DFT results

Crystal & Space group & System & Functional & Remark & Computed energy gap [eV] & expt. \\
\hline
In3Al2PSb4 & Cm & - & LDA & doubtful: the gap is so narrow that the bands may be crossed or inverted & 0.03 & - \\
Fe2PVO7 & - & (010) film, about 8 Å thick ({11-20} on the underlying hexagonal axes) & r2SCAN & - & 0.49 & - \\
La₆GaSn₂ intermetallic & P6̄2m & - & HSEsol & - & 0.00 & - \\
V₃Cr₅ intermetallic & P4/mmm & - & LDA & - & 0.00 & - \\
GeSi3 & I-42d & (110) surface, 15.5 Å film, hydrogen-capped & LDA & - & 0.76 & - \\
LaTiO3 & C2/m & (001) surface, 11.7 Å film & HSE06 & - & 0.22 & bulk LaTiO3 (phase not stated): band gap 0.2 eV (antiferromagnetic insulating state, below 125 K) \\
CsRb2Au3Sb2 & C2/m & - & N12 & - & 1.18 & - \\
HfZrAuAg intermetallic & P4mm & (110) surface plane, thickness t = 4.9 Å & HSE06 & - & 0.00 & - \\
La2PtSe & R-3m & (10-10) surface, 12.0 Å film & HSE06 & - & 0.00 & - \\
(001) Pt₂GeSn surface & Pmmn & thickness t = 13.7 Å & PBEsol & - & 0.00 & - \\
MoCo₃ intermetallic & Pmmn & (001) surface plane, thickness t = 8.8 Å & r2SCAN & doubtful & 0.00 & - \\
MgAgBi intermetallic & P4/nmm & (001) surface plane, thickness t = 20.6 Å & HSE06 & - & 0.00 & - \\
CsLaSTe & R3m & - & r²SCAN+SOC & - & 1.77 & - \\
ZrAu intermetallic & P4/nmm & (101) surface plane, thickness t = 12.2 Å & LDA & - & 0.00 & - \\
(010) ZnSiO₃ surface & Pnc2 & thickness t = 7.2 Å & HISS & - & 5.63 & - \\
niobium molybdenum oxide (NbMoO₄) & I4̄m2 & - & HSE06 & - & 0.00 & - \\
sodium chromium selenide (NaCrSe₂) & R3m & (112̄0) surface plane, thickness t = 5.6 Å & LDA & - & 0.00 & - \\
MgTiAu₄ intermetallic & Cmmm & - & HSE06 & - & 0.00 & - \\
Ti3VC2N2 & Cm & (010) surface, 4.5 Å film & HSE06 & - & 0.00 & - \\
Mg₂Zr₂Zn intermetallic & - & (001) film, thickness ≈ 10 Å, indices referred to the ordered cell, Cd substituted for the outermost Mg & HSE06 & - & 0.00 & - \\
Cu7In6 & R-3m & (10-11) surface, 13.3 Å film & HSEsol & - & 0.00 & - \\
vanadium chromium gallium selenide (V₂Cr₂GaSe₈) & Imm2 & (110) surface plane, thickness t = 15.1 Å & r²SCAN+rVV10 & doubtful: the cells may differ in a second way, such as a distortion that only some of them made, so their differences needn't come from the stated change & 0.24 & - \\
Mo₂S₂SeTe & Cm & sheet, thickness 1 layer & HSE06+D3 & - & 1.93 & - \\
Ca₃Mg₃In₂ intermetallic & P6̄2m & - & HSE06 & - & 0.00 & - \\
BaRh₄Sn₆ intermetallic & I4̄2m & (001) surface plane, thickness t = 14.4 Å & r2SCAN & - & 0.00 & - \\
ZrPd₄Zn₅ intermetallic & P4/mmm & - & PBEsol & - & 0.00 & - \\
YScVAsO₈ & I4̄m2 & - & HSE06 & - & 5.09 & - \\
InGaAl3Sb5 & Cm & (010) surface, 8.8 Å film & HSE03 & - & 1.16 & - \\
(010) SrSiO₃ surface & Pna2₁ & thickness t = 5.6 Å & HSE06 & - & 5.00 & - \\
Pt₄Sn intermetallic & I4/m & - & HSE06 & - & 0.00 & - \\
gadolinium vanadium oxide (GdVO₄) & - & (100) film, thickness: approx. 7 Å & HSE06 & - & 4.61 & - \\
ZrW₂CrMo₂N₆ & P312 & - & PBEsol & - & 0.00 & - \\